Simulation summary

r2SCAN+rVV10 gives Bi$_{2}$IrSe$_{5}$ (P2$_{1}$/m) a net magnetic moment of 0.00 μB per atom.